DFT results

1. C in place of Si at the interface of C49-TiSi2(021) on Si(110), 1.19×10¹⁴ per cm²: r²SCAN (remark: an idealized interface; this method failed its lab check) shift of the electron barrier (doped less clean) 0.00 eV
2. I-42d AgInS2(101) on I-42d AgGaSe2(101): HSE (remark: not checked against measurements) valence offset (film less substrate) -0.33 eV, conduction offset (film less substrate) -0.27 eV
3. AlAs0.625Sb0.375/GaAs0.1875Sb0.8125 on AlAs0.4375Sb0.5625(001): HSE06+SOC electron barrier from the first layer into the second -0.130 eV, hole barrier from the first layer into the second -0.723 eV, theoretical first layer's gap 1.448 eV, theoretical second layer's gap 0.595 eV
4. cubic gallium antimonide (110)/orthorhombic scandium(III) selenide (001) junction: r²SCAN+rVV10 work of separation 0.30 J/m², shortest distance across 2.58 Å, interface dipole 0.19 eV
5. hexagonal tungsten mononitride (10-12)/cubic aluminum arsenide (100) junction: r²SCAN+rVV10 shortest distance across 2.52 Å, interface dipole -1.40 eV
6. a-B0.6Ga0.4O1.5/indium arsenide gate stack: r²SCAN with hybrid band edges (remark: a learned potential made the glass; this method failed its lab check) electron barrier 3.417 eV, hole barrier 3.695 eV
7. Rh2Ge on Ga2AsSb(001): r²SCAN interface energy 0.41 J/m²
8. Bi3Zr–a-ZrO2 interface: r²SCAN (remark: a learned potential made the glass) work function of the parted electrode 3.666 eV, unrelaxed work of separation 1.092 J/m²